Computed values

At the GGA-PBEsol level, Cd₂Gd₂NiPtGe₄ (C222, no. 21) shows an E_mix (ref. CdGdPtGe₂ and CdGdNiGe₂, both I4̄m2) of -3.991 meV atom⁻¹, a Poisson's ratio (Hill) of 0.310, a polycrystalline P-wave velocity of 4.125 km s⁻¹, a transverse wave speed c_T in a polycrystalline solid of 2.163 km s⁻¹ and an elastic Debye temperature θ_D of 271.8 K.